Task: estimate the WC result for a (0 0 1)-oriented surface of AuCu3Pd (C2/c) (6.5 Å thick film) (remark: doubtful: it includes the strain energy of another functional's geometry).
Answer: specific surface energy 1.72 J m⁻²

Task: estimate the r²SCAN+SOC result for a (10-10)-oriented surface of Mo2Nb4W3 (P-3m1) (15.6 Å thick film) (remark: doubtful: it includes the strain energy of another functional's geometry).
Answer: specific surface energy 3.23 J m⁻²

Q: What does MACE-MPA-0 (machine-learned potential) give for a (1 0 0)-oriented surface of Co2IrPt (P4/nmm) (5.6 Å thick film)?
A: The specific surface energy is 2.34 J m⁻².

Task: estimate the EAM (force field) result for the (110) surface of TaAu2Cu (P4/mmm) (6.2 Å film).
Answer: specific surface energy 1.17 J m⁻²

Task: estimate the HSE06 result for a (0 1 0)-oriented surface of GaInP2 (Pmc21) (13.9 Å thick film).
Answer: specific surface energy 0.68 J m⁻²

Q: What does HISS+SOC give for a (1 1 0)-oriented surface of La3NOS2 (C2/m) (7.8 Å thick film) (remark: doubtful: it includes the strain energy of another functional's geometry)?
A: The specific surface energy is 1.11 J m⁻².

Q: What does r²SCAN+SOC give for the (101) surface of Ag2In2Sn (P4/mbm) (6.1 Å film) (remark: doubtful: it includes the strain energy of another functional's geometry)?
A: The specific surface energy is 0.39 J m⁻².

Q: What does HSE06 give for a (0 1 0)-oriented surface of CuSnZr (Pnma) (8.6 Å thick film) (remark: doubtful: it includes the strain energy of another functional's geometry)?
A: The specific surface energy is 1.52 J m⁻².

Task: estimate the r2SCAN result for a (10-11)-oriented surface of Co6Nb4Ta3 (R-3m) (8.4 Å thick film) (remark: doubtful: the cells may be in different spin or electronic states, so their differences needn't come from the stated change).
Answer: specific surface energy 3.06 J m⁻²

Q: What does PBEsol give for the (11-20) surface of NiCu4Al2 (R3m) (4.0 Å film)?
A: The specific surface energy is 1.75 J m⁻².

Task: estimate the vdW-DF-cx result for a (1 0 0)-oriented surface of BaMg2Si2 (I4/mmm) (11.5 Å thick film) (remark: doubtful: it includes the strain energy of another functional's geometry).
Answer: specific surface energy 1.16 J m⁻²

Q: What does PBEsol give for a (1 0 0)-oriented surface of calcium ferrate(IV) (CaFeO3) (Pnma) (7.9 Å thick film)?
A: The specific surface energy is 0.98 J m⁻².